First-principles data

When the (110) face of tetragonal CoRh2Ru (P4/mmm) (3.7-Å-thick slab) is calculated with DFT (LDA), the density of states within about 0.2 eV of the Fermi level is 1.772 states/eV per atom, the spin polarisation near the Fermi level is -24.94 % and the largest spin moment on one atom is 1.700 μB. When the (100) face of tetragonal Rh2YZn2 (P4/mbm) (10.8-Å-thick slab) is calculated with HISS, the density of states within about 0.2 eV of the Fermi level is 0.341 states/eV per atom. When the (001) face of orthorhombic NbPt3Rh (Cmcm) (5.8-Å-thick slab) is calculated with DFT-HSE06, the density of states within about 0.2 eV of the Fermi level is 0.431 states/eV per atom. When the (100) face of orthorhombic Cu5Pd (Cmmm) (7.3-Å-thick slab) is calculated with DFT-HSE06 (remark: doubtful), the density of states within about 0.2 eV of the Fermi level is 0.248 states/eV per atom. When the (100) face of tetragonal CoCuLuP2 (I-4m2) (7.5-Å-thick slab) is calculated with DFT-r2SCAN, the density of states within about 0.2 eV of the Fermi level is 0.475 states/eV per atom. When a 2D form of rhombohedral AlInTe3 (R3m) (2 monolayers) is calculated with DFT-r2SCAN, the density of states within about 0.2 eV of the Fermi level is 0.300 states/eV per atom. When the (11-20) surface of Fe2CoNi (R3m) (7.4 Å film) is calculated with DFT (LDA) (remark: doubtful: the cells may differ in a second way, such as a distortion that only some of them made, so their differences needn't come from the stated change), the density of states within about 0.2 eV of the Fermi level is 1.140 states/eV per atom and the spin polarisation near the Fermi level is -71.48 %. We ran DFT-PBEsol on the (101) face of tetragonal Cu4Pd5 (I4/mmm) (10.1-Å-thick slab) and found that its density of states within about 0.2 eV of the Fermi level is 1.006 states/eV per atom. We ran HSEsol on the (100) surface of LaAg3Al (I4mm) (8.6 Å film) (remark: doubtful) and found that its density of states within about 0.2 eV of the Fermi level is 0.448 states/eV per atom. We ran DFT-PBEsol on the (110) face of tetragonal Co4PdSc5 (P4/mmm) (4.3-Å-thick slab) and found that its density of states within about 0.2 eV of the Fermi level is 1.086 states/eV per atom. When the (001) face of monoclinic Nb2Ti5 (C2/c) (13.4-Å-thick slab) is calculated with DFT-r2SCAN, the density of states within about 0.2 eV of the Fermi level is 1.293 states/eV per atom. When the (101) face of tetragonal Nb4PdTa5 (P4/mmm) (12.8-Å-thick slab) is calculated with optPBE-vdW, the density of states within about 0.2 eV of the Fermi level is 1.017 states/eV per atom.